First-principles data

With transition-state theory on optB88-vdW//r2SCAN+rVV10, we obtain for the reaction O-[C3H9Si]* + InMe3 → O-InMe2* + [C3H9Si]Me (InMe3 = trimethylindium) at a full inhibitor layer of (dimethylamino)trimethylsilane (bound by SiMe3(NMe2) + H* → SiC3H9* + C2H7N; 2.5 per nm²) on a-HfO2 (6.7 OH/nm²) (1.19 nm² surface unit cell, gas-phase pressure of 10 Pa) (remark: not checked against measurements; from a constrained structure, not a true saddle; one patch of a glass that a learned potential made; with estimated vibrations) a log10 k_fwd (k_fwd in s⁻¹, adsorbed reactant) at 250 °C of -2.8.